First-principles data

Within DFT-HSE06, tetragonal Ga<sub>4</sub>Si (gallium silicide) (I4/m, #87) is found to have a calculated bandgap of 0.00 eV.